Relaxed structures from a DFT study of the aqueous cleavage of the In-O bond of In(OH)2(H2O)-OIn(OH)2(H2O) (a cluster model of In2O3) by acetic acid; 3 further explicit waters

They can include metastable forms and fragments. Learned potentials proposed many of the starting structures.

An intermediate (2 C, 18 H, 2 In and 12 O atoms, singlet), relaxed in B3LYP-D4 in a continuum of water:
34
pbc="F F F"
O 2.789 -0.772 0.626
In 2.063 1.237 0.526
O 1.889 1.255 -1.63
O 3.805 2.398 0.58
O 0.112 0.345 0.954
In -0.867 -0.873 -0.507
O 0.877 -2.224 -0.138
O -2.428 0.483 -0.91
O 0.155 -0.306 -2.348
O -2.115 -2.251 0.857
C -2.402 -3.022 -0.113
C -3.234 -4.251 0.108
O -1.944 -2.753 -1.27
O -1.37 2.902 -0.869
O 2.11 1.357 2.895
O 0.806 3.181 0.622
H 3.589 -0.871 0.09
H 1.676 2.146 -1.946
H 4.207 2.347 1.459
H 1.128 -2.737 -0.922
H 1.719 -1.664 0.143
H -3.142 0.368 -0.266
H -0.447 0.143 -2.962
H 0.942 0.435 -2.065
H -0.51 1.016 1.274
H -2.548 -5.088 0.32
H -3.807 -4.5 -0.794
H -3.9 -4.124 0.971
H -1.807 1.993 -0.853
H -2.075 3.534 -0.666
H 1.297 0.99 3.282
H 2.161 2.269 3.226
H -0.027 3.1 0.065
H 1.297 3.937 0.264

An intermediate (2 C, 18 H, 2 In and 12 O atoms, singlet), relaxed in B3LYP-D4 in a continuum of water:
34
pbc="F F F"
O -3.195 -1.144 -0.343
In -1.894 -0.904 -1.959
O -2.735 1.192 -2.287
O -2.188 -1.534 -3.886
O -0.138 0.087 -1.309
In 0.391 0.037 0.823
O 0.157 2.13 0.864
O -1.751 -0.201 1.582
O 0.386 -2.083 0.762
O 2.552 0.136 0.317
C 3.57 0.215 1.091
C 4.917 0.286 0.409
O 3.5 0.242 2.346
O -2.159 2.714 -0.22
O 1.004 0.058 3.036
O -0.724 -2.755 -1.416
H -2.525 1.791 -1.5
H -3.701 1.199 -2.382
H -2.363 -0.582 0.857
H -2.123 0.665 1.81
H -2.134 3.653 -0.455
H -2.657 -0.843 -4.378
H -3.349 -2.087 -0.177
H 1.299 -2.406 0.782
H -0.122 1.004 -1.624
H 4.958 1.196 -0.21
H 5.033 -0.574 -0.268
H 5.737 0.3 1.138
H -1.264 2.516 0.21
H 0.227 2.456 1.773
H 0.821 -0.791 3.47
H 2.008 0.11 2.924
H -0.253 -2.55 -0.509
H -1.283 -3.535 -1.273

The products' complex (2 C, 18 H, 2 In and 12 O atoms, singlet), relaxed in B3LYP-D4 in a continuum of water:
34
pbc="F F F"
O 3.832 2.352 0.552
In 2.53 0.725 0.545
O 1.714 0.907 -1.42
O 1.507 -1.06 0.986
O 4.306 -0.648 -0.205
In -2.08 0.262 -0.145
O -0.615 -1.438 -0.347
O -3.491 1.805 -0.252
O -0.747 1.305 -1.567
O -3.655 -1.408 0.28
C -3.852 -1.584 -0.962
C -4.817 -2.628 -1.447
O -3.196 -0.883 -1.799
O 0.906 1.828 1.636
O -1.321 0.61 1.789
O 3.495 0.399 2.68
H 3.742 2.818 -0.292
H 2.18 1.593 -1.921
H 2.099 -1.823 0.916
H -0.371 -1.611 -1.27
H 0.273 -1.291 0.172
H -3.342 2.419 0.481
H -0.9 2.262 -1.566
H 0.299 1.157 -1.494
H 4.047 -1.214 -0.952
H -4.24 -3.533 -1.698
H -5.325 -2.289 -2.36
H -5.548 -2.883 -0.669
H -0.005 1.335 1.694
H 0.724 2.7 1.253
H -1.133 -0.234 2.228
H 5.051 -0.118 -0.534
H 4.415 0.705 2.742
H 3.517 -0.536 2.943

The products' complex (2 C, 18 H, 2 In and 12 O atoms, singlet), relaxed in B3LYP-D4 in a continuum of water:
34
pbc="F F F"
O 2.873 -0.511 0.934
In 2.384 1.664 0.508
O 2.298 1.095 -1.501
O 4.177 2.58 0.949
O 1.053 1.565 2.114
In -0.825 -0.915 -0.051
O 1.02 -1.912 -0.144
O -2.322 0.522 0.267
O -0.166 0.412 -1.746
O -2.079 -2.782 0.552
C -2.39 -3.006 -0.658
C -3.232 -4.192 -1.035
O -1.955 -2.222 -1.563
O -1.331 2.724 -0.692
O -0.285 -0.587 2.118
O 1.167 3.506 -0.161
H 2.142 -1.102 0.508
H 2.883 0.336 -1.65
H 4.142 2.936 1.849
H 1.252 -2.113 -1.063
H 2.877 -0.723 1.881
H -2.602 0.501 1.194
H -0.603 1.287 -1.656
H 0.834 0.629 -1.698
H 0.475 2.343 2.137
H -2.567 -4.96 -1.464
H -3.958 -3.911 -1.81
H -3.743 -4.612 -0.16
H -1.795 1.955 -0.225
H -2.021 3.327 -1.006
H 0.312 -1.278 2.447
H 0.255 0.295 2.162
H 0.219 3.256 -0.353
H 1.51 3.893 -0.983

The reactants' complex (2 C, 18 H, 2 In and 12 O atoms, singlet), relaxed in B3LYP-D4 in a continuum of water:
34
pbc="F F F"
O 1.205 1.607 1.105
In -0.813 1.941 0.715
O -1.838 3.709 0.873
O -1.475 1.327 2.783
O -1.66 0.079 0.166
In -0.787 -1.808 0.831
O -1.247 -1.197 2.812
O -0.224 -3.808 1.019
O 1.304 -0.995 0.945
O 2.704 -0.893 -1.396
C 2.121 0.028 -2.022
C 2.91 1.224 -2.51
O 0.858 0.031 -2.235
O -0.452 -2.058 -1.407
O -2.986 -2.54 0.494
O -0.424 2.214 -1.524
H 1.433 1.922 1.993
H -1.77 4.196 0.038
H -0.951 1.732 3.491
H -1.355 0.297 2.87
H -0.578 -1.521 3.433
H -0.294 -4.072 1.949
H 1.302 0.013 1.065
H 1.805 -1.133 0.101
H -1.865 0.055 -0.781
H 2.788 2.031 -1.767
H 2.518 1.592 -3.469
H 3.979 0.991 -2.595
H 0.089 -1.268 -1.753
H 0.073 -2.85 -1.603
H -3.524 -1.897 0.002
H -3.043 -3.368 -0.012
H 0.084 1.423 -1.882
H 0.112 2.996 -1.728

A reactant or product on its own (8 H, 2 In and 7 O atoms, singlet), relaxed in B3LYP-D4 in a continuum of water:
17
pbc="F F F"
O 0.348 1.389 1.737
In 0.587 -0.687 1.579
O 0.899 -1.641 3.35
O -1.518 -1.136 0.971
O 1.539 -0.905 -0.208
In 0.576 0.055 -1.722
O -1.395 -0.636 -1.544
O 1.171 0.402 -3.637
O 0.373 2.06 -0.745
H -0.433 1.625 2.261
H 1.261 -2.525 3.183
H -1.583 -0.962 -0.044
H -1.782 -2.06 1.117
H -2.042 -0.01 -1.905
H 2.123 0.588 -3.649
H 0.298 1.899 0.27
H -0.424 2.545 -1.015
